Calculations on cubic gallium nitride with WC (remark: doubtful: it includes the strain energy of another functional's geometry) yield a ΔE relative to the WZ phase of 5.58 meV per atom.